Calculated properties

Within r²SCAN, ScY2H3I6 (Cm, no. 8) (remark: doubtful: it includes the strain energy of another functional's geometry) is found to have an energy of mixing from ScHI2 and YHI2 in the R3m structure of 6.806 meV/atom.